Computed values

hybrid DFT (HSE06) run on Po3Se (Im-3m) finished: volume = 32.6 Å³ per atom
hybrid DFT (HSE06) run on W4AlSe8 (F-43m), (001) surface, 5.1 Å film (remark: doubtful: it includes the strain energy of another functional's geometry) finished: surface energy = 0.33 J/m²